Calculated properties

N12 gives Hf2ZrTiTe8 [C2/m, monoclinic] a density of states within about 0.4 eV of the Fermi energy of 0.403 states/eV per atom.